DFT-r2SCAN run on cubic K2SiF6 finished: density = 2.82 g/cm³, energy above competing phases = -79 meV/atom, cohesive energy = 4.71 eV/atom; vs expt.: density 2.665 g/cm³ (hieratite)
DFT-PBE run on ThOs in Pm-3m finished: density = 15.44 g/cm³, energy above competing phases = 181 meV/atom, cohesive energy = 7.44 eV/atom, states at Fermi level = 0.81 per eV per atom